Computed values

Calculations on Fe5Sn (space group Cmmm) with r2SCAN+rVV10 (remark: doubtful: it includes the strain energy of another functional's geometry) yield an E_f of 0.1 eV per atom.
Calculations on ZrTe2S6 (space group C2/m) with rVV10 yield an E_f of -0.6 eV per atom.
With optB88-vdW, we obtain for BaMn2PbGe (barium manganese lead germanide) (space group #63) (remark: not the ground state; doubtful: it includes the strain energy of another functional's geometry) an E_f of -0.1 eV per atom.
Calculations on MgPb2SnTe4 (space group P2/m) with LDA yield an E_f of -0.4 eV per atom.
With PBEsol, we obtain for AgTl2GaF6 (silver thallium gallium fluoride) (space group #164) an E_f of -1.9 eV per atom.
Calculations on Sc2SbTe (space group #187) with r²SCAN yield an E_f of -1.3 eV per atom.
Calculations on Cd4MgBeSe5Te (space group Cm) with PET-OMat-S (machine-learned potential) yield an E_f of -0.7 eV per atom.
Calculations on ZrTiVSi6 (space group Cm) with r²SCAN yield an E_f of -0.3 eV per atom.